Within HSE06, MnAuGa₂ in Pmma is found to have a DOS within ~0.4 eV of EF of 0.305 states/eV per atom, a spin polarization P close to the Fermi level of -19.35 % and a largest on-site spin moment of 3.738 Bohr magnetons.
A neutral N interstitial in Ti₄SnN₂O in P6̄m2 (32-atom supercell) was studied in r2SCAN+SOC, where its DOS within ~0.4 eV of EF equals 0.464 states/eV per atom.